- amorphous indium gallium zinc oxide with an atomic ratio of In:Ga:Zn = 1:4:1, Ga atom (with a share of the trapped electrons; neighbours O at 1.89, 1.90 and 1.93 Å; nearest metal In at 2.76 Å; 2.39 Å from the defect) at interstitial H (charge -1; as a hydroxyl; nearest metals Ga at 2.4 Å, Zn at 2.4 Å, Ga at 2.5 Å, Ga at 2.5 Å and In at 2.8 Å): DFT-r2SCAN (remark: not checked against measurements; a learned potential made the glass; metals trap two of the electrons, and in HSE06 such forms are almost never as stable as charge +1; without the cell's charged background, about 0.2 eV higher per unit of positive charge; with the core hole its sign may differ) initial-state Ga 1s binding-energy shift (relative to its element's mean in the defect-free film) 0.17 eV, initial-state Ga 1s binding-energy shift (relative to the same atom without the defect) 0.31 eV
- amorphous HfO2 on amorphous In3GaZn2O8, In atom (bonded to 5 O at 2.05 to 2.32 Å; 2.2 Å from the defect's centre; 3.8 Å into the amorphous In3GaZn2O8 from the interface) at an O vacancy with added 2 H (charge +4; 2.1 Å into the amorphous In3GaZn2O8 from the interface) in a stack: r2SCAN ΔSCF on HSE06 geometries (remark: atoms' shifts narrowly missed their lab check; one small model of the interface; includes a wider rearrangement of the stack; the passivant doesn't stay bonded at the defect) core-level In 3d binding-energy shift (relative to the mean line inside the amorphous In3GaZn2O8 without the defect) 1.35 eV
- amorphous In-Ga-Zn oxide (In:Ga:Zn = 2:3:1), H atom (neighbours Zn at 1.65 Å (which has 3 O), Zn at 1.68 Å (3 O); nearest O at 2.54 and 2.79 Å) at an O vacancy holding one H (charge +1; as H on metal; the missing O was bonded to 1 In, 1 Ga and 2 Zn; nearest metals Zn at 1.9 Å, Zn at 2.0 Å, Ga at 2.1 Å, In at 2.4 Å and In at 3.3 Å): DFT-r2SCAN (remark: such values missed their lab check, which had only other elements; a learned potential made the glass; the sign means little, as η is near 1) quadrupole coupling C_Q of ²H -0.042 MHz, field-gradient asymmetry η 0.94
- BF<sub>2</sub> adsorbate on Rh(100): rev-vdW-DF2 shortest bond from adsorbate B to surface Rh 2.22 Å, F-B bond length within the adsorbate 1.35 Å
- antiferroelectric ZrPbO<sub>3</sub>, Cr substituting for Zr: r2SCAN with HSE06 band edges (remark: less sure for a partly filled d or f shell; a charge may not be stable; the host's gap is unsure; this method missed its lab check) transition level above valence band (-1/-4) 3.74 eV, transition level below conduction band (-1/-4) 0.12 eV
- α-Al<sub>2</sub>O<sub>3</sub> in R-3c, F substituting for O paired with Y substituting for Al, charge 0, spin 1/2, about C1 symmetry, nucleus: O with 3 Al at 1.77 to 1.91 Å and 1 Y at 2.22 Å, 2.22 Å from the atom with the most spin: PBEsol on HSE06 geometries (remark: this charge is never the stable one) isotropic ¹⁷O hyperfine coupling a -55.4 MHz, axial ¹⁷O hyperfine coupling b (A∥ = a + 2b) -7.31 MHz, quadrupole coupling eQVzz/h of ¹⁷O 2.58 MHz, net spin on the atom (in its Voronoi cell) 0.066 electrons
- wet-chemical scission of the organosilicate low-k model compound Si(OH)<sub>2</sub>F–CH<sub>3</sub> at its Si–C bond by two molecules of HF in aqueous medium, 1 M pre-complexed etchant, +3 explicit H2O, associative route: DLPNO-CCSD(T)/CBS//B3LYP-D4 plus ωB97M-V/SMD solvation (remark: this method missed its lab check) Gibbs energy of the reactant complex relative to the separated reactants (25 °C) 21.7 kJ/mol, Gibbs energy of the first transition state relative to the separated reactants (Si-F forms, 25 °C) 62.7 kJ/mol, Gibbs energy of the first intermediate relative to the separated reactants (adduct, 25 °C) 47.2 kJ/mol, Gibbs energy of the second transition state relative to the separated reactants (Si-F forms and 2 H transfers, 25 °C) 101.5 kJ/mol, Gibbs energy of the second intermediate relative to the separated reactants (adduct, 25 °C) 26.3 kJ/mol, Gibbs energy of the third transition state relative to the separated reactants (Si-C breaks and H transfer, 25 °C) 144.9 kJ/mol
- parallel bilayer of CdI2-type ZnBr2 on ZrSe2 in AbC CaB stacking, stacking listed bottom to top, anions in uppercase, layers strained to a common in-plane lattice constant: HSE06-D3(BJ) on r2SCAN+rVV10 geometries (remark: not checked against measurements) electrostatic potential step (vacuum above minus below) 84.7 mV
- clean Ge(100)-p(2×2) with buckled dimers, surface Ge atom (bonded to 3 Ge, and to Ti of the adsorbate; 0.3 Å below the adsorbate-free surface's top heavy atom) beside the adsorbed product of the step Ti(NMe2)4 → Ti(NMe2)3* + NMe2*, adsorbed at a surface density of 0.78 × 10¹⁴ per cm²: HSE06 ΔSCF on r2SCAN+rVV10 geometries (remark: its lab check passed, but had no case like this; a 3p hole stands in for the 3d one; the product may have lower forms) core-level Ge 3d5/2 binding energy (from the vacuum level of the adsorbate-free surface, calibrated to one measured line) 33.55 eV, core-level Ge 3d5/2 binding-energy shift (relative to the substrate's own line) -0.27 eV
- WN in Pm-3m, Os substituting for W, Δμ<sub>i</sub> ≤ 0 and vacancy E<sub>f</sub> ≥ 0 as the only bounds on the rich limits, no limits from other compounds: DFT-r2SCAN (remark: not checked against measurements) solution energy (W-rich, Os from bulk Os) 1.70 eV, solution energy (N-rich, Os from bulk Os) 0.74 eV
- transition state for gas-phase oxidative addition of CH<sub>3</sub>CH<sub>2</sub>I to RuH<sub>2</sub>(PF<sub>3</sub>)<sub>3</sub> to give RuH<sub>2</sub>(C<sub>2</sub>H<sub>5</sub>)I(PF<sub>3</sub>)<sub>3</sub>, singlet pathway: ωB97X-D3(BJ) C-I distance (breaking bond) 2.64 Å, C-I Mayer bond order (breaking bond) 0.52, Ru-C distance (forming bond) 2.77 Å, Ru-C Mayer bond order (forming bond) 0.34, Ru-I distance (forming bond) 2.75 Å, Ru-I Mayer bond order (forming bond) 0.62
- amorphous indium gallium zinc oxide with an atomic ratio of In:Ga:Zn = 1:2:1, O atom (bonded to 1 In and 2 Ga; 2.84 Å from the defect) at an O vacancy holding one H (charge +1; as H on metal; the missing O was bonded to 2 Ga and 1 Zn; nearest metals Ga at 1.7 Å, Zn at 2.2 Å, Ga at 2.9 Å, Ga at 3.0 Å and Zn at 3.3 Å): LAK on r2SCAN geometries (remark: such values missed their lab check; a learned potential made the glass; includes a lasting rearrangement of the glass) quadrupole coupling C_Q of ¹⁷O 5.61 MHz